Formula, Symmetry, Case, Functional, Remark, Result, measured
Cs2Ga2Bi2O, C2/m, -, HSE06, -, calculated band gap Eg 0.6 eV, -
Zn4CdMgSe6, "Pmm2, No. 25", -, PBEsol, -, bulk modulus K 59 GPa, -
AsSb3Se4Te2, "Pm, No. 6", -, r²SCAN+D3(BJ), without LO-TO splitting, highest-frequency Γ mode without LO–TO splitting 222 1/cm, -
indium sesquioxide, "R-3, No. 148", under +0.75% shear between [11-20] and [1-100], r²SCAN, -, lowest zone-centre optic mode frequency (negative when imaginary) 112.0 1/cm; average high-frequency dielectric constant 4.252; directionally averaged long-wavelength refractive index 2.062, "unstrained In2O3 (Ia-3): electronic permittivity 4.08 (single crystal), refractive index 1.95 (at 1250 nm)"
CdNaCsTe2, "I-4m2, No. 119", -, SCAN+rVV10, -, calculated minimum vertical band gap 1.534 eV, -
SnBa6GeO2, "Fm-3m, No. 225", -, PBEsol, -, G_VRH 27.35 GPa; Young's modulus (Voigt–Reuss–Hill average) 67.27 GPa; frequency of the highest optical mode at Γ in the computed cell 301.7 1/cm; Voigt-Reuss-Hill Poisson ratio ν_VRH 0.230; polycrystalline longitudinal elastic wave velocity vl 3.705 km/s; polycrystalline transverse sound velocity 2.194 km/s, -
NbTaRb2O6, "Imm2, No. 44", -, PBEsol, -, lowest zone-centre optic mode frequency (negative when imaginary) 31.63 1/cm; average high-frequency dielectric constant 5.436; directionally averaged long-wavelength refractive index 2.332, -
Pt2AuAl, P4/mmm, on the lattice of Pt2CuAl, PBEsol, without LO-TO splitting, highest-frequency Γ mode without LO–TO splitting 268 1/cm, -
La2Na2SSe3, "P3m1, No. 156", -, r²SCAN, -, volumetric mass density 4.312 g/cm^3; ⟨dNN⟩ 3.012 angstrom; unit-cell edge length a 4.308 angstrom; cell parameter along the c axis 14.20 angstrom; mean Na-site bond distance (CN = 6) 3.132 angstrom, -
CuNaS, "P-6m2, No. 187", -, revTPSS, -, calculated minimum vertical band gap 0.340 eV, -
NaMgVO4, Cmcm, -, SCAN, doubtful: it includes the strain energy of another functional's geometry, E_form -2.7 eV/atom, -
In5N2PAs2, "R3m, No. 160", "+2.4% (0001) biaxial strain, out-of-plane dimension fixed", HSE06, -, calculated band gap Eg 0.0 eV, -
chalcopyrite copper aluminum sulfide, -, (110)-plane biaxial strain: +1.5%, HISS, -, calculated band gap Eg 3.8 eV, unstrained CuAlS2 (I-42d): band gap 3.4 eV
Ta2W3Nb2, R-3m, -, PET-MAD-S 1.6 (machine-learned potential), -, lowest zone-centre optic mode frequency (negative when imaginary) 98.84 1/cm, -
Ca2KRbAs2, "P4mm, No. 99", -, GW (G0W0 from HSE06), -, calculated minimum vertical band gap 2.655 eV, -
RbF2, "I4/mmm, No. 139", +3% strain applied along the [100] axis, HSE06, -, calculated band gap Eg 0.0 eV, -
chromium monoboride, "Pnma, No. 62", -, optB88-vdW, -, average DOS within approximately ±0.2 eV of the Fermi level 0.843 states/eV per atom, -
Ti4N3, Cmmm, -, HSEsol, without LO-TO splitting, highest-frequency Γ mode without LO–TO splitting 666 1/cm, -
Ag5Sr, "F-43m, No. 216", -, r²SCAN, -, average DOS within approximately ±0.2 eV of the Fermi level 0.444 states/eV per atom, -
AlTi2, "P-62m, No. 189", -, optPBE-vdW, -, average DOS within approximately ±0.2 eV of the Fermi level 0.738 states/eV per atom, -
hexagonal FeGe, P6/mmm, "-3.6% uniaxial strain along [1-100], other dimensions held", WC, -, magnetization M 0.7 μB per atom, "unstrained FeGe (B20, P213): saturation moment per atom 0.5 μB (bulk, field-saturated helimagnet)"
AlGaLu3N5, "I4mm, No. 107", -, HSE06, without LO-TO splitting, highest-frequency Γ mode without LO–TO splitting 793 1/cm, -
MoV3Si2Ge2, "Pmm2, No. 25", at the lattice parameters of Ti3MoSi2Ge2, HSE06, -, calculated band gap Eg 0.0 eV, -
Lu4S4TeSe, "C2/m, No. 12", -, HISS, -, atomic volume 27 A^3/atom, -
BaRbBO3, "C2/m, No. 12", -, LDA, doubtful: it includes the strain energy of another functional's geometry, E_form -2.7 eV/atom, -
Ru7Ti, "Fm-3m, No. 225", -, GFN1-xTB (tight binding), -, polycrystalline longitudinal elastic wave velocity vl 5.781 km/s; polycrystalline transverse sound velocity 3.451 km/s; elastic-constant Debye temperature TD 469.6 K, -
TaNb2Co6Cu3, Immm, -, PBEsol, -, bulk modulus K 236 GPa, -
Ti2HfSiC4, "P3m1, No. 156", (0001)-plane biaxial strain: +0.8%, PBEsol, doubtful, static εr 28, -
TaSrNO2, "P4mm, No. 99", -, PBEsol, -, elastic-constant Debye temperature TD 476.2 K, -
Mg2C, Fm-3m, "+2.25% biaxial strain in the (110) plane, other dimensions held", PBEsol, -, E_strain 9.544 meV atom⁻¹; average in-plane stress (tensile positive) 4.879 GPa, -
Heusler InCu2Ti, "Fm-3m, No. 225", -, PBEsol+SOC, -, E_form -0.2 eV/atom, -
Zn5S2Se2Te, "R3m, No. 160", "+3% (10-10) biaxial strain, out-of-plane dimension fixed", r²SCAN, -, ⟨dNN⟩ 2.443 angstrom; shortest Zn–neighbor distance in the first coordination shell 2.370 angstrom; distance from Zn to its farthest first-shell neighbor 2.709 angstrom, -